With SevenNet-l3i5 (machine-learned potential), we obtain for AgHgBiF6 in P3 a C44 of 14.69 GPa, a ν_H of 0.410, a v_L (polycrystal) of 3.453 km/s, a S-wave velocity of the polycrystalline material of 1.346 km/s and a Debye temperature derived from elastic moduli of 187.0 K. With PET-OMAD-S (machine-learned potential), we obtain for Na3InCl6 in R-3 a C44 of 11.35 GPa, a ν_H of 0.303, a v_L (polycrystal) of 3.661 km/s, a S-wave velocity of the polycrystalline material of 1.946 km/s and a Debye temperature derived from elastic moduli of 220.6 K. With PBEsol, we obtain for CuAl2BiSe2 in I-4m2 a C44 of 32.20 GPa, a ν_H of 0.317, a v_L (polycrystal) of 4.124 km/s, a S-wave velocity of the polycrystalline material of 2.135 km/s and a Debye temperature derived from elastic moduli of 244.8 K. Calculations on IrIn2 in Fm-3m with LDA yield a C44 of 37.50 GPa, a ν_H of 0.375, a v_L (polycrystal) of 3.974 km/s, a S-wave velocity of the polycrystalline material of 1.777 km/s and a Debye temperature derived from elastic moduli of 218.4 K. Calculations on CaSn2 in P-3m1 with vdW-DF2 yield a C44 of 17.76 GPa, a ν_H of 0.281, a v_L (polycrystal) of 3.399 km/s, a S-wave velocity of the polycrystalline material of 1.876 km/s and a Debye temperature derived from elastic moduli of 192.1 K. With MACE-MPA-0 (machine-learned potential), we obtain for MgSc2HfO6 in R3 a C44 of 78.55 GPa, a ν_H of 0.282, a v_L (polycrystal) of 6.886 km/s, a S-wave velocity of the polycrystalline material of 3.795 km/s and a Debye temperature derived from elastic moduli of 552.0 K. Calculations on Ta3Nb2 in I4/mmm with PET-OMat-S (machine-learned potential) yield a C44 of 13.52 GPa, a ν_H of 0.444, a v_L (polycrystal) of 3.951 km/s, a S-wave velocity of the polycrystalline material of 1.253 km/s and a Debye temperature derived from elastic moduli of 161.2 K. With PET-OMat-S (machine-learned potential), we obtain for SrPtAl2 in R-3m a C44 of 17.83 GPa, a ν_H of 0.273, a v_L (polycrystal) of 4.100 km/s, a S-wave velocity of the polycrystalline material of 2.291 km/s and a Debye temperature derived from elastic moduli of 265.9 K. With PET-OMat-S (machine-learned potential), we obtain for TiMoGeC3 in P3m1 a C44 of 50.40 GPa, a ν_H of 0.347, a v_L (polycrystal) of 6.565 km/s, a S-wave velocity of the polycrystalline material of 3.178 km/s and a Debye temperature derived from elastic moduli of 454.4 K. Calculations on PtCu4 in I4/m with EAM (force field) yield a C44 of 85.36 GPa, a ν_H of 0.339, a v_L (polycrystal) of 4.242 km/s, a S-wave velocity of the polycrystalline material of 2.095 km/s and a Debye temperature derived from elastic moduli of 308.2 K. With PBEsol, we obtain for TaNbW2 in Fm-3m a C44 of 70.91 GPa, a ν_H of 0.354, a v_L (polycrystal) of 4.784 km/s, a S-wave velocity of the polycrystalline material of 2.272 km/s and a Debye temperature derived from elastic moduli of 298.9 K. Calculations on ZnNiP in I4/mmm with PET-OMat-S (machine-learned potential) yield a C44 of 52.07 GPa, a ν_H of 0.314, a v_L (polycrystal) of 5.502 km/s, a S-wave velocity of the polycrystalline material of 2.866 km/s and a Debye temperature derived from elastic moduli of 402.7 K.